DFT results

Formula  Symmetry  Case  Method  Result
GaIn₃Sc₄Sr₄  No. 107  +1% axial strain in the [110] direction  optPBE-vdW  density of electronic states g(E) within roughly 0.4 eV on either side of the Fermi level 0.799 states/eV per atom; E_strain 0.145 meV/atom; σ (uniaxial, tension positive) 0.407 GPa
PtVTa₂  No. 123  -  GGA-PBEsol  basal-plane ρλ 7.777 10⁻¹⁶ Ω m²; (ρλ)_c 9.352 10⁻¹⁶ Ω m²